- lead zirconate titanate 50/50 (#99): DFT-r2SCAN enthalpy of formation -2.62 eV per atom
- Cu2MgSiSe3S (#8): DFT-r2SCAN enthalpy of formation -0.69 eV per atom
- PdB2O4 (#122): DFT-r2SCAN enthalpy of formation -1.99 eV per atom
- CaFeTeO6 (#149): r2SCAN+U enthalpy of formation -1.82 eV per atom
- NH4B3O5 (#15): DFT-r2SCAN enthalpy of formation -1.76 eV per atom
- CaCr(PO4)2 (#12): r2SCAN+U enthalpy of formation -2.64 eV per atom
- Ca2Bi2O7 (#74): DFT-r2SCAN enthalpy of formation -1.86 eV per atom
- wurtzite boron monoarsenide (#186): DFT-r2SCAN enthalpy of formation -0.09 eV per atom